Li2CaAg2As2 (R-3m, no. 166), (10-11) slab, 11.2 Å thick layer by r2SCAN => ionization potential 3.63 eV
Al2BAs3 (I-4m2, no. 119), (100) slab, 9.4 Å thick layer by N12-SX => ionization potential 4.92 eV